DFT results

## HfF4(-111), top Hf atom (originally bonded to 6 F) carrying 3 CH3 (the surface has 3 F fewer), 1.78 nm² cell
r2SCAN+rVV10 results
Bader charge of the Hf atom: 2.44 e
total Bader charge of the ligands: -1.58 e
outward displacement of the Hf atom: 0.25 Å
length of the Hf atom's shortest bond to the surface: 2.21 Å
number of the Hf atom's remaining bonds to the surface: 4